1. Ag8Sn (I4/mmm), (001) face, d_slab = 6.1 Å: HISS WF 4.09 eV
2. La4YSn3 (I4/mcm), (101) face, d_slab = 11.1 Å: HISS WF 3.10 eV
3. MgLaIr2Ge2 (P-3m1), (10-10) face, d_slab = 3.7 Å: DFT-PBEsol WF 4.55 eV
4. SmRh2Ge2 (I4/mmm), (100) surface, 4.1 Å film: DFT-HSE06 WF 4.20 eV